Computed values

Compound	Space group	Method	Remark	Highest Γ-point phonon frequency [cm-1]
CoGe3Pd2Ti3	Amm2, No. 38	PET-OMat-S (machine-learned potential)	without LO-TO splitting	277
Al2Au2GeO6	C2/m, No. 12	SevenNet-l3i5 (machine-learned potential)	without LO-TO splitting	623